Task: estimate the r²SCAN result for the (100) surface of Rh2S3 (Pbcn) (ending in S over Rh).
Answer: outward displacement of the outermost S atoms relative to the slab centre -0.01 Å

Q: What does r²SCAN give for the (112) surface of Zn2SeS (P-4m2) (ending in Zn2SeS over Zn2SeS)?
A: The outward displacement of the outermost Zn atoms relative to the slab centre is -0.46 Å, the outward displacement of the outermost Se atoms relative to the slab centre is 0.22 Å and the outward displacement of the outermost S atoms relative to the slab centre is 0.06 Å.